| formula | symmetry | system | functional | result |
|---|---|---|---|---|
| trigonal Cd$_3$S$_2$Se | P3m1 | (11-20) slab, 8.5 Å film | GGA-PBE | valence band maximum below the vacuum level 5.90 eV |
| rhombohedral Mg$_2$Sn$_2$As$_3$ | R3m | (11-20) slab, 10.1 Å film | GGA-PBEsol | mean density of states in a window of roughly ±0.2 eV centred on E$_F$ 0.158 states/eV per atom |
| Hg2ZnSeTe2 | I-4m2 | - | GGA-PBE | volume 32.3 Å3/atom |
| Re3As2S3 | P-62m | neutral As-on-Re antisite, 24-atom cell | GGA-PBEsol | mean density of states in a window of roughly ±0.4 eV centred on E$_F$ 0.567 states/eV per atom |
| trigonal TaMoN$_2$ | P3m1 | - | PET-OMAD-S (machine-learned potential) | modulus of rigidity (Hill average) 54.12 GPa; E$_{VRH}$ 151.5 GPa; elastic stiffness c11 284.0 GPa; elastic stiffness c12 183.0 GPa; elastic stiffness c13 236.7 GPa; elastic stiffness c33 556.9 GPa |
| HfSnS$_2$Se$_2$ | - | point defect $\mathrm{Sb_{Sn}}$ in a sheet, 25% Sb | r²SCAN | work function 5.94 eV |
| HgZn2SeTe2 | Imm2 | (100) surface, 6.4 Å film | GGA-PBEsol | surface energy γ 0.29 J m-2 |
| orthorhombic LiMgF$_3$ | Cmcm | - | PET-MAD-S 1.6 (machine-learned potential) | volume 9.7 Å3/atom |